Calculated properties

Y2ScBN4 (I-4m2, #119); r2SCAN; density 4.824 g/cm³; mean distance to the nearest neighbour 1.898 Å; lattice constant a 4.896 Å; lattice constant c 8.317 Å; mean distance from the B site to its 2 nearest neighbours 1.527 Å